Calculated properties

Compound	Symmetry	Theory	Electron effective mass m* [m₀]
NaTl2NbSe4	No. 82	r2SCAN+rVV10	2.10
K3TeF	No. 221	r2SCAN+rVV10	0.31